Q: What does RPBE give for the (10-17) Hf4BN2 surface (R-3m, rhombohedral)?
A: The adsorption energy of whole CO in RPBE is -2.14 eV.